Simulation summary

Bi2O2(TeO3) (space group No. 39); r2SCAN+rVV10; electron effective mass along c 0.53 m_e; b-axis electron effective mass 0.75 m_e; effective electron mass in the a direction 2.6 m_e
Ag2AuSiTe4 (space group No. 121); r2SCAN+rVV10; Te 5s-band center vs. EF (occupied states) -11.48 eV; number of electrons in occupied 5p states per Te atom 4.4; Te 5p-band center vs. EF (occupied states) -2.94 eV
ScMgInSn (space group No. 47); r²SCAN; formation energy per atom -0.42 eV/atom
Mg2NiCuGa4 (space group Amm2); r²SCAN; average Bader volume per Mg atom 6.2 Å^3; average Bader volume per Ni atom 17.6 Å^3; average Bader volume per Cu atom 17.9 Å^3; average Bader volume per Ga atom 19.1 Å^3
ZrAl (space group No. 123); r²SCAN; mean interband ε″ (800–2500 nm) 23
NpO2F2 (space group No. 166); HSE06; maximum absolute local magnetic moment on Np (atomic-sphere integration) 0.76 μ_B
Rb2USnSe4 (space group No. 10); r2SCAN+rVV10; energy separation to the next valence band of the same spin 0.19 eV
TiV2Co9 (space group P4/mmm); r²SCAN; shortest V–Co distance 2.45 angstrom; smallest cobalt–cobalt separation d_min 2.47 angstrom; shortest Ti–Co distance 2.50 angstrom
Ba3Sn2Bi2 (space group C2/m); r2SCAN+rVV10; Drude plasma frequency 1.76 eV; square root of the mean-square Fermi velocity 4.11 ×10⁵ m/s; λ × ρ0 68.0 ×10⁻¹⁶ Ω m²; minimum plasma energy ħω_p 1.20 eV; largest principal plasma frequency 2.02 eV; figure of merit ρλ along the optimal transport axis 52.9 ×10⁻¹⁶ Ω m²
K3La2HoTe6 (space group No. 12); r2SCAN+rVV10; effective mass of electrons at an angle of 2° to the normal of the ab plane 0.70 m_e; me* perpendicular to that axis 0.52 m_e
RbCuInBr6 (space group No. 1); r2SCAN+U+rVV10; net magnetization 0.00 μB per atom
Ni2AuGa2 (space group No. 127); r²SCAN; elastic stiffness constant C11 229 GPa; elastic stiffness constant C12 140 GPa; elastic stiffness constant C13 126 GPa; elastic stiffness constant C33 223 GPa; elastic stiffness constant C44 53.2 GPa; elastic stiffness constant C66 53.7 GPa
Y3ScCSb2 (space group No. 71); r²SCAN; Bader partial charge averaged over Y sites 1.62 e; Bader partial charge averaged over Sc sites 1.50 e; Bader partial charge averaged over C sites -2.29 e; Bader partial charge averaged over Sb sites -2.04 e
Mg30ZnCoO32 (space group No. 123); r2SCAN+U; fully spin-polarised energy range at the top of the valence band 0.02 eV; energy of the other spin channel's band edge above the conduction band minimum 1.05 eV
Y6PdZn (space group No. 139); r²SCAN; d ln M/d ln V -0.13; inverse volume compressibility 51.2 GPa
Mg4TeSe2S (space group P-4m2); r2SCAN+rVV10; DOS effective mass md* of the conduction band 0.24 m_e; conduction band effective density of states Nc at 300 K 2.9e+18 cm⁻³; gap to the next-higher conduction band 0.46 eV; hole eff. mass 0.74 m_e; valence-band density-of-states effective mass 3.9 m_e; effective density of states at the valence band edge at 300 K 1.9e+20 cm⁻³